PdK<sub>2</sub>Te<sub>2</sub> (space group No. 71); r2SCAN+rVV10; ΔH<sub>f</sub> -0.93 eV atom⁻¹